Calculated properties

1. polar orthorhombic ZrO2: r2SCAN+rVV10 formation energy from the elements -3.79 eV atom⁻¹; vs measured: ZrO2 (monoclinic, P21/c): formation enthalpy = -1100.6 kJ/mol, or -3.8023 eV/atom (298 K)
2. Li1 N1 Sr1 in P42/mmc: optB86b-vdW formation energy from the elements -0.63 eV atom⁻¹
3. O4 Ra2 Sn1 in I4/mmm: HSE06 hybrid DFT computed minimum direct energy gap 4.23 eV, computed Eg (with SOC) 3.79 eV
4. Cd2 O4 Si1 in I-42m: HSE06 hybrid DFT computed band gap 3.39 eV